Calculated properties

Q: What does r2SCAN+rVV10 give for C2H4 adsorption on fluorinated β-Ga2O3(010) (2.9 F_t and 8.7 F_br per nm²) (coverage 0.73 per nm², intact) (remark: the surface is metastable, as it has a lower form; a bond of the surface opens)?
A: The shortest bond from adsorbate C to surface Ga is 2.28 Å, the largest change in C-C bond length on adsorption is 0.032 Å and the largest change in C-H bond length on adsorption is 0.006 Å.

Q: What does rev-vdW-DF2 on r2SCAN+rVV10 geometries give for one P atom on free-standing monolayer h-BN with a divacancy (remark: barely checked against measurements)?
A: The binding energy (at its deepest site, against the free atom, positive if bound) is 6.99 eV and the energy relative to an adatom on the pristine sheet (at its deepest site) is -6.82 eV.

Q: What does r2SCAN give for the Pt–Sn complex (Pt_Si–Sn_Si) in diamond cubic Si [Fd-3m, cubic] (net spin 1 μB at charge +1 and 0 μB at charge 0) (remark: the spin is unsure; such energies were too low in their lab check)?
A: The vertical emission energy if radiative (electron capture at charge +1) is 0.41 eV, the vertical photoionization energy (electron release from charge 0) is 0.67 eV, the vertical emission energy if radiative (hole capture at charge 0) is 0.11 eV and the vertical photoionization energy (hole release from charge +1) is 0.37 eV.

Q: What does rev-vdW-DF2 give for the surface reaction TiH(CH3)Cl2(ads) + H(ads) → Ti(CH3)Cl2(ads) + H2(ads) on γ-TiAl(110), Al-terminated (remark: the saddle is only one stage's, and another may be higher; DFT didn't follow the whole path)?
A: The Ti-H distance in the transition state (breaking bond) is 1.82 Å, the H-H distance in the transition state (forming bond) is 1.31 Å, the magnitude of the transition state's imaginary frequency (rigid slab) is 452 cm-1, the net Bader charge on the adsorbate in the transition state is -1.74 e and the zero-point correction to the forward barrier is -0.07 eV.

Q: What does r2SCAN+rVV10 give for a top Hf atom (originally bonded to 5 F and 1 O) carrying 1 Br (the surface has 1 F fewer) on amorphous HfO2 with 6.7 F per nm² (1.19 nm² cell) (remark: one patch of a glass that a learned potential made; the surface is metastable, as it has a lower form)?
A: The Bader charge of the Hf atom is 2.82 e, the outward displacement of the Hf atom is -0.01 Å, the length of the Hf atom's shortest bond to the surface is 1.99 Å and the number of the Hf atom's remaining bonds to the surface is 5.

Q: What does r2SCAN give for an O atom (neighbours Ga at 1.84 Å (which has 4 O), Ga at 1.87 Å (3 O), Zn at 2.03 Å (4 O); 3.14 Å from the defect) at an O vacancy holding one H (charge 0; as H on metal; the missing O was bonded to 2 Ga and 1 Zn; nearest metals Ga at 1.9 Å, Ga at 1.9 Å, Zn at 2.0 Å, Ga at 3.6 Å and Ga at 3.6 Å) in amorphous Ga-Zn oxide (Ga:Zn = 1:1) (remark: a learned potential made the glass; it may ionize in a larger cell; this form is never the stable one in HSE06)?
A: The net s spin on the atom (in its PAW sphere) is 0.011 electrons and the net p spin on the atom (in its PAW sphere) is 0.061 electrons.

Q: What does a mean-field microkinetic model on r2SCAN+rVV10//rev-vdW-DF2 (worse than guessing on published processes) give for thermal atomic layer deposition of Mo on Mo(110) from MoO2Br2 and N2H4, with MoO2Br2 dosed first (doses: 10 Pa for 2 s then 100 Pa for 10 s, with 5 s purges) (remark: this model missed its lab check; saturation is unsure, as dense layers rebuild the surface; no growth of Mo, with solid MoN favoured; that may be false, as this functional puts deposition too far uphill)?
A: The net Mo growth per cycle (200 °C) is 0.00 atoms/nm², the net Mo growth per cycle (300 °C) is 0.00 atoms/nm² and the net Mo growth per cycle (400 °C) is 0.00 atoms/nm².

Q: What does PBEsol on HSE06 geometries give for a vacancy of In in InGaZnO4 [P2/m] (Ga and Zn ordered in rows, charge -2, spin 1/2, on the In site with 6 O at a mean 2.19 Å, about Cs symmetry, nucleus: Zn with 5 O at 1.96 to 2.21 Å, 2.02 Å from the atom with the most spin)?
A: The quadrupole coupling eQVzz/h of ⁶⁷Zn is -11.0 MHz and the net spin on the atom (in its Voronoi cell) is 0.035 electrons.